crystal & system & method & remark & vacancy-assisted diffusion activation energy measured from the Ta self-diffusion value (difference of migration barriers, less the binding to the vacancy) [eV] \\
\hline
substitutional rhodium on an tantalum site in a-Ta50N32O18 & average over sites & RPBE on r2SCAN geometries & not checked against measurements; a learned potential made the glass; only 1 site gave a value; sites were chosen for an easy hop of the host's atom & 0.58 \\